Computed values

C₄H₄O₄²⁻ anion in an aqueous medium, singlet; ligand, in any protonation state: succinate
functional: ωB97M-V/SMD//B3LYP-D4 with 12 explicit outer waters
mean net charge of the outer water shell from IAO population analysis: -0.64 e

[Mn(OH)₃(H₂O)₂]⁻ in aqueous solution, trigonal bipyramidal, sextet
functional: ωB97M-V/SMD//B3LYP-D4 with 12 explicit outer waters
mean net charge of the outer water shell from IAO population analysis: -0.49 e

[Zn(OH)₂(H₂O)₃] species in an aqueous medium, trigonal-bipyramidal geometry, singlet state
functional: ωB97M-V/SMD//B3LYP-D4 with 12 explicit outer waters
mean net charge of the outer water shell from IAO population analysis: -0.14 e

aqueous SO4²⁻, singlet; ligand, in any protonation state: sulfate
functional: ωB97M-V/SMD//B3LYP-D4 with 12 explicit outer waters
mean net charge of the outer water shell from IAO population analysis: -0.56 e